Relaxed structures from a DFT study of Nb at the coincidence interface of Ru(0001) with Ta-terminated WC-type TaN(0001)

They can include metastable forms and reference structures, such as a clean host or a free molecule. Learned potentials proposed many of the starting structures, and made any amorphous part.

A periodic cell (N39NbRu95Ta52), relaxed in r2SCAN with the first 42 atoms held:
187
Lattice="10.8172 0 0 -5.4086 9.368 0 -5.4086 3.1227 23.8692" pbc="T T T"
Ru -0.046 1.542 0.071
Ru 8.016 1.461 0.108
Ru 2.66 1.69 0.108
Ru -1.348 3.868 0.1
Ru 1.404 4 0.096
Ru -2.651 6.147 0.096
Ru -0.004 6.244 0.089
Ru 5.537 6.213 0.108
Ru 2.725 6.268 0.1
Ru -4.056 8.632 0.071
Ru -1.39 8.596 0.1
Ru 1.235 8.585 0.096
Ru 4.089 8.559 0.071
Ru 5.303 1.584 0.248
Ru 6.787 3.802 0.248
Ru 4.124 3.978 0.248
N 0.848 2.87 20.222
N -6.237 6.509 20.219
N -3.352 7.193 20.222
N 2.492 8.669 20.222
N -5.413 9.367 20.196
N -2.526 10.082 20.219
N -7.475 11.509 20.219
N 3.747 3.616 20.254
N -4.156 4.309 20.254
N -1.231 5.017 20.259
N 1.672 5.795 20.259
N -0.453 7.92 20.259
N 0.396 10.807 20.254
Ta 5.404 3.121 21.706
Ta -2.441 3.787 21.707
Ta 0.52 4.522 21.709
Ta 3.342 5.363 21.707
Ta -4.619 5.99 21.709
Ta -1.757 6.651 21.709
Ta 1.225 7.559 21.709
Ta -6.657 8.221 21.673
Ta -3.798 8.862 21.673
Ta -0.914 9.583 21.707
Ta -8.734 10.367 21.709
Ta -5.783 11.017 21.673
Ta -2.886 11.743 21.709
Ru -0.007 4.677 2.217
Ru -1.364 7.028 2.22
Ru 1.349 7.024 2.218
Ru 4.094 7.018 2.246
Ru -5.418 9.365 2.239
Ru -2.731 9.406 2.25
Ru -1.388 2.303 2.252
Ru 1.315 2.349 2.257
Ru 6.748 2.294 2.321
Ru 4.011 2.368 2.316
Ru -2.701 4.663 2.273
Ru 2.707 4.702 2.268
Ru 5.442 4.701 2.317
Ru -4.043 7.046 2.263
Ru 2.703 9.335 2.262
Ru -0.031 9.364 2.27
Ru -0.01 6.241 4.341
Ru -0.017 1.549 4.359
Ru 5.382 1.547 4.393
Ru 8.105 1.536 4.397
Ru 2.675 1.567 4.379
Ru -1.365 3.897 4.352
Ru 1.337 3.906 4.36
Ru 4.047 3.912 4.406
Ru 6.763 3.897 4.396
Ru -2.707 6.243 4.363
Ru 2.702 6.245 4.363
Ru 5.414 6.254 4.382
Ru -4.064 8.595 4.372
Ru -1.371 8.587 4.364
Ru 1.332 8.574 4.352
Ru 4.059 8.576 4.36
Ru -1.364 2.335 6.518
Ru 1.325 2.336 6.534
Ru 4.037 2.333 6.538
Ru 6.738 2.344 6.52
Ru -2.722 4.683 6.527
Ru -0.03 4.669 6.499
Ru 2.683 4.67 6.528
Ru 5.397 4.688 6.54
Ru -4.063 7.037 6.535
Ru -1.363 7.039 6.502
Ru 1.352 7.008 6.501
Ru 4.058 7.015 6.532
Ru 2.701 9.335 6.526
Ru -5.429 9.365 6.536
Ru -2.72 9.38 6.534
Ru 0.005 9.367 6.529
Ru -1.405 3.909 8.622
Ru 1.292 3.884 8.626
Ru -0.015 6.229 8.575
Ru 2.718 6.209 8.625
Ru -2.712 6.277 8.62
Ru 1.344 8.521 8.623
Ru -1.35 8.625 8.621
Ru -0.016 1.538 8.654
Nb 8.079 1.513 8.726
Ru 2.662 1.581 8.671
Ru 5.375 1.552 8.665
Ru 4.037 3.887 8.662
Ru 6.733 3.93 8.666
Ru 5.426 6.25 8.67
Ru 4.084 8.543 8.667
Ru -4.068 8.611 8.66
Ru -0.147 4.716 10.691
Ru 1.356 6.873 10.686
Ru -1.277 7.101 10.662
Ru 1.231 2.385 10.827
Ru 4.065 2.351 10.823
Ru 2.646 4.595 10.769
Ru 5.369 4.641 10.819
Ru -2.779 4.749 10.775
Ru 4.082 6.93 10.822
Ru -3.97 7.084 10.818
Ru -5.432 9.368 10.837
Ru -2.672 9.431 10.812
Ru 0.09 9.362 10.772
Ru -1.445 2.326 10.857
Ru 6.69 2.389 10.894
Ru 2.711 9.165 10.884
Ta 2.527 2.371 13.076
Ta 5.413 3.127 13.1
Ta -2.42 3.805 13.086
Ta 0.539 4.534 13.085
Ta 3.34 5.365 13.077
Ta -4.617 6 13.074
Ta -1.739 6.646 13.077
Ta 1.231 7.568 13.086
Ta -6.65 8.219 13.104
Ta -3.789 8.859 13.091
Ta -0.901 9.582 13.074
Ta 2.114 10.383 13.073
Ta -5.767 11.024 13.103
N 3.754 3.616 14.537
N -4.149 4.312 14.536
N -1.214 5.025 14.536
N 1.677 5.803 14.537
N -0.444 7.918 14.529
N 0.403 10.809 14.537
N -2.054 2.148 14.57
N 0.86 2.874 14.566
N 4.581 6.512 14.565
N -3.348 7.192 14.556
N 2.5 8.676 14.564
N -5.406 9.371 14.582
N -2.519 10.077 14.561
Ta 2.502 2.407 15.958
Ta 5.41 3.123 15.958
Ta -2.487 3.836 15.958
Ta 0.428 4.57 15.957
Ta 3.334 5.296 15.957
Ta -4.572 5.999 15.957
Ta -1.663 6.717 15.952
Ta 1.243 7.454 15.956
Ta -6.658 8.172 15.966
Ta -3.745 8.882 15.962
Ta -0.841 9.607 15.954
Ta 2.075 10.331 15.959
Ta -5.817 11.052 15.967
N 0.84 2.891 17.394
N 3.747 3.61 17.395
N -4.156 4.318 17.395
N -1.241 5.041 17.395
N 1.665 5.773 17.396
N -6.239 6.484 17.393
N -3.325 7.196 17.392
N -0.423 7.924 17.394
N 2.486 8.651 17.394
N -5.408 9.368 17.391
N -2.496 10.09 17.392
N 0.408 10.808 17.395
N -7.491 11.53 17.394
Ta 5.407 3.122 18.834
Ta -2.491 3.836 18.831
Ta 0.423 4.568 18.835
Ta 3.329 5.294 18.83
Ta -4.575 5.998 18.827
Ta -1.666 6.715 18.834
Ta 1.238 7.451 18.834
Ta -6.662 8.169 18.816
Ta -3.747 8.882 18.815
Ta -0.844 9.604 18.829
Ta -8.746 10.328 18.828
Ta -5.822 11.05 18.817
Ta -2.911 11.776 18.827

A periodic cell (N39NbRu95Ta52), relaxed in r2SCAN with the first 42 atoms held:
187
Lattice="10.8172 0 0 -5.4086 9.368 0 -5.4086 3.1227 23.8692" pbc="T T T"
Ru -0.046 1.542 0.071
Ru 8.016 1.461 0.108
Ru 2.66 1.69 0.108
Ru -1.348 3.868 0.1
Ru 1.404 4 0.096
Ru -2.651 6.147 0.096
Ru -0.004 6.244 0.089
Ru 5.537 6.213 0.108
Ru 2.725 6.268 0.1
Ru -4.056 8.632 0.071
Ru -1.39 8.596 0.1
Ru 1.235 8.585 0.096
Ru 4.089 8.559 0.071
Ru 5.303 1.584 0.248
Ru 6.787 3.802 0.248
Ru 4.124 3.978 0.248
N 0.848 2.87 20.222
N -6.237 6.509 20.219
N -3.352 7.193 20.222
N 2.492 8.669 20.222
N -5.413 9.367 20.196
N -2.526 10.082 20.219
N -7.475 11.509 20.219
N 3.747 3.616 20.254
N -4.156 4.309 20.254
N -1.231 5.017 20.259
N 1.672 5.795 20.259
N -0.453 7.92 20.259
N 0.396 10.807 20.254
Ta 5.404 3.121 21.706
Ta -2.441 3.787 21.707
Ta 0.52 4.522 21.709
Ta 3.342 5.363 21.707
Ta -4.619 5.99 21.709
Ta -1.757 6.651 21.709
Ta 1.225 7.559 21.709
Ta -6.657 8.221 21.673
Ta -3.798 8.862 21.673
Ta -0.914 9.583 21.707
Ta -8.734 10.367 21.709
Ta -5.783 11.017 21.673
Ta -2.886 11.743 21.709
Ru -0.006 4.678 2.22
Ru -1.361 7.029 2.221
Ru 1.353 7.026 2.222
Ru -5.415 9.366 2.239
Ru -2.726 9.409 2.247
Ru -1.383 2.306 2.253
Ru 6.749 2.299 2.316
Ru 1.319 2.352 2.256
Ru 4.017 2.369 2.32
Ru -2.696 4.664 2.272
Ru 2.709 4.702 2.267
Ru 5.447 4.7 2.318
Ru -4.04 7.046 2.262
Ru 4.098 7.022 2.251
Ru 2.71 9.336 2.26
Ru -0.031 9.366 2.265
Ru -0.004 6.245 4.344
Ru 1.341 8.572 4.348
Ru 8.114 1.546 4.368
Ru -0.016 1.566 4.357
Ru 2.682 1.571 4.381
Ru 5.392 1.559 4.405
Ru -1.357 3.893 4.365
Ru 1.341 3.908 4.359
Ru 4.055 3.913 4.406
Ru 6.765 3.894 4.407
Ru -2.701 6.248 4.363
Ru 2.7 6.251 4.352
Ru 5.429 6.258 4.372
Ru -4.054 8.591 4.36
Ru -1.365 8.591 4.36
Ru 4.059 8.581 4.386
Ru -1.371 2.323 6.54
Ru 1.333 2.342 6.533
Ru 4.047 2.339 6.546
Ru 6.764 2.339 6.54
Ru -2.714 4.696 6.527
Ru -0.02 4.676 6.502
Ru 2.691 4.675 6.52
Ru 5.406 4.69 6.543
Ru -4.059 7.043 6.544
Ru -1.355 7.046 6.504
Ru 1.369 7.018 6.505
Ru 4.069 7.007 6.515
Ru -5.4 9.374 6.515
Ru -2.71 9.383 6.529
Ru 0.004 9.369 6.519
Ru 2.696 9.366 6.517
Ru -1.399 3.891 8.622
Ru 1.307 3.89 8.623
Ru -0.001 6.244 8.574
Ru 2.713 6.198 8.621
Ru -2.698 6.289 8.627
Ru -1.343 8.635 8.624
Ru 1.349 8.552 8.617
Ru 8.101 1.548 8.67
Ru -0.021 1.58 8.659
Ru 2.672 1.582 8.669
Ru 5.418 1.56 8.663
Ru 4.049 3.898 8.665
Ru 6.748 3.907 8.666
Ru 5.457 6.236 8.675
Ru -4.024 8.611 8.657
Nb 4.075 8.563 8.726
Ru -0.124 4.729 10.675
Ru 1.375 6.902 10.674
Ru -1.257 7.109 10.675
Ru -1.429 2.338 10.813
Ru 4.097 2.349 10.818
Ru 1.248 2.397 10.826
Ru 6.731 2.366 10.826
Ru 2.66 4.598 10.772
Ru 5.394 4.628 10.822
Ru -2.758 4.759 10.768
Ru -3.972 7.095 10.822
Ru -2.659 9.44 10.825
Ru 0.086 9.378 10.769
Ru 4.082 6.895 10.889
Ru 2.702 9.263 10.864
Ru -5.378 9.389 10.892
Ta 2.52 2.365 13.076
Ta 5.409 3.123 13.098
Ta -2.436 3.795 13.075
Ta 0.528 4.523 13.08
Ta 3.34 5.351 13.086
Ta -4.622 5.995 13.081
Ta -1.754 6.64 13.08
Ta 1.215 7.558 13.081
Ta -6.655 8.238 13.091
Ta -3.795 8.854 13.101
Ta -0.914 9.57 13.076
Ta 2.083 10.369 13.086
Ta -5.783 11.025 13.103
N 3.75 3.613 14.538
N -4.155 4.308 14.537
N -1.225 5.019 14.53
N 1.67 5.795 14.531
N -0.454 7.912 14.531
N 0.397 10.805 14.538
N -2.065 2.142 14.565
N 0.854 2.868 14.564
N 4.577 6.511 14.566
N -3.354 7.19 14.562
N 2.491 8.669 14.564
N -5.41 9.367 14.585
N -2.524 10.075 14.566
Ta 2.497 2.405 15.959
Ta 5.405 3.12 15.959
Ta -2.492 3.833 15.956
Ta 0.422 4.565 15.954
Ta 3.33 5.293 15.958
Ta -4.578 5.997 15.959
Ta -1.669 6.713 15.954
Ta 1.237 7.45 15.953
Ta -6.663 8.169 15.964
Ta -3.75 8.88 15.966
Ta -0.847 9.603 15.956
Ta 2.07 10.326 15.961
Ta -5.822 11.048 15.966
N 0.837 2.889 17.394
N 3.744 3.608 17.396
N -4.159 4.315 17.395
N -1.245 5.038 17.394
N 1.661 5.771 17.395
N -6.242 6.483 17.393
N -3.328 7.193 17.394
N -0.427 7.921 17.394
N 2.481 8.648 17.393
N -5.412 9.367 17.391
N -2.499 10.089 17.393
N 0.404 10.806 17.396
N -7.494 11.528 17.393
Ta 5.405 3.121 18.835
Ta -2.493 3.835 18.83
Ta 0.421 4.567 18.834
Ta 3.327 5.293 18.83
Ta -4.576 5.997 18.828
Ta -1.668 6.714 18.834
Ta 1.236 7.45 18.834
Ta -6.664 8.169 18.816
Ta -3.749 8.881 18.817
Ta -0.845 9.603 18.83
Ta -8.748 10.327 18.828
Ta -5.824 11.049 18.817
Ta -2.913 11.775 18.828

A periodic cell (N39NbRu95Ta52), relaxed in r2SCAN with the first 42 atoms held:
187
Lattice="10.8172 0 0 -5.4086 9.368 0 -5.4086 3.1227 23.8692" pbc="T T T"
Ru -0.046 1.542 0.071
Ru 8.016 1.461 0.108
Ru 2.66 1.69 0.108
Ru -1.348 3.868 0.1
Ru 1.404 4 0.096
Ru -2.651 6.147 0.096
Ru -0.004 6.244 0.089
Ru 5.537 6.213 0.108
Ru 2.725 6.268 0.1
Ru -4.056 8.632 0.071
Ru -1.39 8.596 0.1
Ru 1.235 8.585 0.096
Ru 4.089 8.559 0.071
Ru 5.303 1.584 0.248
Ru 6.787 3.802 0.248
Ru 4.124 3.978 0.248
N 0.848 2.87 20.222
N -6.237 6.509 20.219
N -3.352 7.193 20.222
N 2.492 8.669 20.222
N -5.413 9.367 20.196
N -2.526 10.082 20.219
N -7.475 11.509 20.219
N 3.747 3.616 20.254
N -4.156 4.309 20.254
N -1.231 5.017 20.259
N 1.672 5.795 20.259
N -0.453 7.92 20.259
N 0.396 10.807 20.254
Ta 5.404 3.121 21.706
Ta -2.441 3.787 21.707
Ta 0.52 4.522 21.709
Ta 3.342 5.363 21.707
Ta -4.619 5.99 21.709
Ta -1.757 6.651 21.709
Ta 1.225 7.559 21.709
Ta -6.657 8.221 21.673
Ta -3.798 8.862 21.673
Ta -0.914 9.583 21.707
Ta -8.734 10.367 21.709
Ta -5.783 11.017 21.673
Ta -2.886 11.743 21.709
Ru -1.373 2.307 2.245
Ru 0.002 4.682 2.222
Ru -1.353 7.031 2.225
Ru 1.362 7.03 2.218
Ru 4.105 7.026 2.247
Ru -5.405 9.371 2.235
Ru 6.758 2.298 2.316
Ru 1.326 2.353 2.261
Ru 4.026 2.372 2.322
Ru -2.688 4.67 2.271
Ru 2.719 4.707 2.27
Ru 5.452 4.704 2.322
Ru -4.028 7.05 2.263
Ru 2.717 9.34 2.26
Ru -2.719 9.41 2.251
Ru -0.018 9.37 2.268
Ru 0.015 6.245 4.334
Ru 8.125 1.544 4.379
Ru 0.001 1.565 4.369
Ru 2.696 1.575 4.383
Ru 5.409 1.562 4.408
Ru -1.332 3.9 4.352
Ru 1.356 3.913 4.362
Ru 4.072 3.92 4.408
Ru 6.774 3.9 4.391
Ru -2.685 6.255 4.379
Ru 2.724 6.256 4.36
Ru 5.434 6.258 4.374
Ru -4.039 8.609 4.365
Ru -1.356 8.603 4.354
Ru 1.362 8.586 4.361
Ru 4.073 8.586 4.369
Ru -1.343 2.343 6.528
Ru 1.354 2.348 6.539
Ru 4.069 2.346 6.545
Ru 6.785 2.349 6.54
Ru -2.69 4.684 6.503
Ru -0.002 4.692 6.505
Ru 2.716 4.683 6.52
Ru 5.439 4.705 6.548
Ru 1.39 7.026 6.497
Ru 4.092 7.029 6.529
Ru -4.039 7.056 6.526
Ru -1.316 7.064 6.496
Ru -5.391 9.377 6.528
Ru -2.684 9.387 6.541
Ru 0.025 9.378 6.527
Ru 2.732 9.367 6.539
Ru -1.348 3.893 8.623
Ru 1.335 3.907 8.621
Ru 2.771 6.227 8.607
Ru 0.058 6.257 8.587
Ru 1.405 8.575 8.624
Ru 8.134 1.547 8.669
Ru -0.007 1.56 8.658
Ru 2.703 1.594 8.671
Ru 5.449 1.582 8.667
Ru 4.081 3.909 8.66
Ru 6.771 3.909 8.663
Nb -2.652 6.293 8.676
Ru 5.441 6.261 8.671
Ru 4.109 8.578 8.655
Ru -4.037 8.658 8.667
Ru -1.317 8.672 8.652
Ru -0.082 4.757 10.67
Ru 1.452 6.925 10.667
Ru -1.402 2.369 10.819
Ru 1.265 2.412 10.815
Ru 4.13 2.374 10.821
Ru 6.769 2.399 10.817
Ru 2.691 4.615 10.757
Ru 5.437 4.666 10.823
Ru -2.715 4.792 10.831
Ru 4.133 6.971 10.823
Ru -1.118 7.184 10.782
Ru 2.745 9.276 10.818
Ru -5.391 9.388 10.847
Ru 0.146 9.427 10.775
Ru -2.648 9.459 10.824
Ru -3.933 7.128 10.871
Ta 2.515 2.361 13.073
Ta 5.394 3.104 13.097
Ta -2.461 3.763 13.082
Ta 0.504 4.51 13.076
Ta 3.319 5.362 13.073
Ta -4.657 5.981 13.086
Ta -1.823 6.632 13.088
Ta 1.176 7.544 13.074
Ta -6.674 8.223 13.092
Ta -3.811 8.857 13.101
Ta -0.93 9.556 13.075
Ta 2.069 10.343 13.079
Ta -5.79 11.013 13.095
N 3.735 3.609 14.532
N -4.175 4.304 14.539
N -1.248 5.01 14.529
N 1.648 5.787 14.524
N -0.479 7.9 14.536
N 0.381 10.796 14.534
N -2.076 2.138 14.565
N 0.841 2.86 14.559
N 4.556 6.508 14.568
N -3.375 7.189 14.574
N 2.47 8.663 14.557
N -5.427 9.361 14.583
N -2.537 10.069 14.564
Ta 2.486 2.401 15.957
Ta 5.393 3.115 15.957
Ta -2.505 3.827 15.957
Ta 0.408 4.56 15.95
Ta 3.314 5.288 15.954
Ta -4.593 5.993 15.962
Ta -1.684 6.707 15.959
Ta 1.221 7.443 15.95
Ta -6.678 8.165 15.964
Ta -3.764 8.876 15.967
Ta -0.86 9.597 15.955
Ta 2.057 10.321 15.957
Ta -5.834 11.042 15.964
N 0.828 2.886 17.392
N 3.735 3.605 17.393
N -4.169 4.312 17.395
N -1.253 5.033 17.395
N 1.651 5.767 17.392
N -6.254 6.48 17.393
N -3.339 7.191 17.396
N -0.435 7.918 17.394
N 2.471 8.644 17.392
N -5.422 9.363 17.391
N -2.508 10.086 17.393
N 0.396 10.803 17.394
N -7.503 11.523 17.392
Ta 5.4 3.119 18.834
Ta -2.497 3.833 18.83
Ta 0.416 4.565 18.833
Ta 3.322 5.291 18.829
Ta -4.582 5.995 18.828
Ta -1.673 6.712 18.835
Ta 1.231 7.448 18.833
Ta -6.669 8.167 18.816
Ta -3.754 8.88 18.817
Ta -0.85 9.602 18.83
Ta -8.753 10.325 18.827
Ta -5.829 11.047 18.816
Ta -2.917 11.773 18.827

A periodic cell (N39NbRu95Ta52), relaxed in r2SCAN with the first 42 atoms held:
187
Lattice="10.8172 0 0 -5.4086 9.368 0 -5.4086 3.1227 23.8692" pbc="T T T"
Ru -0.046 1.542 0.071
Ru 8.016 1.461 0.108
Ru 2.66 1.69 0.108
Ru -1.348 3.868 0.1
Ru 1.404 4 0.096
Ru -2.651 6.147 0.096
Ru -0.004 6.244 0.089
Ru 5.537 6.213 0.108
Ru 2.725 6.268 0.1
Ru -4.056 8.632 0.071
Ru -1.39 8.596 0.1
Ru 1.235 8.585 0.096
Ru 4.089 8.559 0.071
Ru 5.303 1.584 0.248
Ru 6.787 3.802 0.248
Ru 4.124 3.978 0.248
N 0.848 2.87 20.222
N -6.237 6.509 20.219
N -3.352 7.193 20.222
N 2.492 8.669 20.222
N -5.413 9.367 20.196
N -2.526 10.082 20.219
N -7.475 11.509 20.219
N 3.747 3.616 20.254
N -4.156 4.309 20.254
N -1.231 5.017 20.259
N 1.672 5.795 20.259
N -0.453 7.92 20.259
N 0.396 10.807 20.254
Ta 5.404 3.121 21.706
Ta -2.441 3.787 21.707
Ta 0.52 4.522 21.709
Ta 3.342 5.363 21.707
Ta -4.619 5.99 21.709
Ta -1.757 6.651 21.709
Ta 1.225 7.559 21.709
Ta -6.657 8.221 21.673
Ta -3.798 8.862 21.673
Ta -0.914 9.583 21.707
Ta -8.734 10.367 21.709
Ta -5.783 11.017 21.673
Ta -2.886 11.743 21.709
Ru -0.005 4.678 2.216
Ru -1.36 7.03 2.218
Ru 1.353 7.027 2.218
Ru 4.097 7.023 2.246
Ru -5.413 9.367 2.239
Ru -1.383 2.306 2.25
Ru 1.317 2.349 2.261
Ru 6.75 2.297 2.32
Ru 4.016 2.368 2.322
Ru -2.696 4.662 2.272
Ru 2.709 4.704 2.266
Ru 5.447 4.7 2.322
Ru -4.04 7.047 2.26
Ru 2.709 9.336 2.258
Ru -2.728 9.408 2.251
Ru -0.028 9.364 2.265
Ru -0.002 6.246 4.34
Ru 8.118 1.54 4.373
Ru -0.014 1.559 4.373
Ru 2.681 1.571 4.384
Ru 5.386 1.556 4.395
Ru -1.354 3.888 4.354
Ru 1.342 3.908 4.359
Ru 4.051 3.909 4.396
Ru 6.766 3.894 4.418
Ru -2.705 6.252 4.352
Ru 2.706 6.251 4.36
Ru 5.425 6.264 4.374
Ru -4.057 8.598 4.371
Ru -1.365 8.591 4.36
Ru 1.346 8.576 4.358
Ru 4.06 8.579 4.369
Ru -1.374 2.335 6.534
Ru 1.332 2.342 6.539
Ru 4.052 2.343 6.547
Ru 6.762 2.321 6.521
Ru -2.701 4.703 6.512
Ru -0.017 4.677 6.497
Ru 2.692 4.674 6.521
Ru 5.394 4.7 6.521
Ru -4.054 7.038 6.537
Ru -1.355 7.045 6.499
Ru 1.363 7.017 6.501
Ru 4.067 7.021 6.529
Ru -5.412 9.369 6.534
Ru -2.71 9.384 6.534
Ru 0.007 9.368 6.522
Ru 2.711 9.355 6.536
Ru -1.371 3.887 8.614
Ru 1.307 3.898 8.625
Ru -0.009 6.245 8.569
Ru 2.735 6.213 8.614
Ru -2.693 6.316 8.629
Ru -1.343 8.627 8.623
Ru 1.377 8.564 8.618
Ru 5.394 1.541 8.665
Ru 8.122 1.51 8.676
Ru -0.036 1.555 8.659
Ru 2.677 1.585 8.67
Ru 4.022 3.886 8.669
Nb 6.754 3.905 8.712
Ru 5.433 6.286 8.671
Ru -4.055 8.619 8.658
Ru 4.073 8.566 8.658
Ru -0.133 4.744 10.677
Ru 1.373 6.908 10.665
Ru -1.255 7.108 10.681
Ru -1.442 2.368 10.816
Ru 1.24 2.397 10.819
Ru 4.1 2.355 10.831
Ru 2.657 4.603 10.767
Ru -2.736 4.797 10.831
Ru 4.087 6.954 10.816
Ru -3.974 7.093 10.818
Ru 2.705 9.254 10.823
Ru -5.414 9.375 10.845
Ru -2.674 9.441 10.817
Ru 0.091 9.361 10.771
Ru 6.743 2.327 10.878
Ru 5.316 4.663 10.894
Ta 2.519 2.365 13.072
Ta 5.405 3.134 13.107
Ta -2.434 3.783 13.094
Ta 0.521 4.525 13.079
Ta 3.331 5.372 13.077
Ta -4.605 6.009 13.09
Ta -1.744 6.647 13.09
Ta 1.214 7.549 13.082
Ta -6.659 8.22 13.091
Ta -3.796 8.862 13.094
Ta -0.908 9.573 13.075
Ta 2.084 10.356 13.082
Ta -5.777 11.015 13.089
N 3.748 3.616 14.535
N -4.153 4.31 14.54
N -1.225 5.016 14.536
N 1.666 5.795 14.533
N -0.452 7.912 14.535
N 0.395 10.803 14.539
N -2.066 2.138 14.566
N 0.851 2.865 14.56
N 4.578 6.51 14.565
N -3.351 7.192 14.566
N 2.493 8.668 14.562
N -5.412 9.366 14.578
N -2.525 10.076 14.562
Ta 2.496 2.405 15.956
Ta 5.404 3.119 15.96
Ta -2.493 3.831 15.962
Ta 0.422 4.564 15.954
Ta 3.329 5.292 15.956
Ta -4.577 5.997 15.962
Ta -1.668 6.713 15.958
Ta 1.237 7.449 15.955
Ta -6.663 8.168 15.963
Ta -3.751 8.881 15.964
Ta -0.847 9.604 15.956
Ta 2.069 10.325 15.96
Ta -5.822 11.047 15.962
N 0.836 2.888 17.392
N 3.743 3.608 17.395
N -4.16 4.316 17.397
N -1.244 5.038 17.396
N 1.661 5.771 17.395
N -6.243 6.482 17.393
N -3.329 7.194 17.395
N -0.426 7.921 17.396
N 2.482 8.647 17.393
N -5.412 9.366 17.39
N -2.5 10.089 17.392
N 0.404 10.806 17.396
N -7.494 11.526 17.394
Ta 5.405 3.121 18.835
Ta -2.493 3.834 18.831
Ta 0.421 4.567 18.834
Ta 3.327 5.293 18.83
Ta -4.577 5.997 18.829
Ta -1.668 6.714 18.835
Ta 1.236 7.45 18.834
Ta -6.664 8.168 18.816
Ta -3.749 8.881 18.816
Ta -0.846 9.603 18.83
Ta -8.748 10.327 18.828
Ta -5.824 11.049 18.816
Ta -2.913 11.775 18.827
